Calculations on strontium metaniobate (SrNb2O6) in Pbcn with DFT-HSE06 yield an E (HSE06) of 134 GPa, a shear elastic modulus of 52.6 GPa and a K_HSE06 of 100 GPa.

With DFT-r2SCAN, we obtain for the (112) surface of CePdPtGe2 in P4/nmm a surface energy of 1.14 J/m2.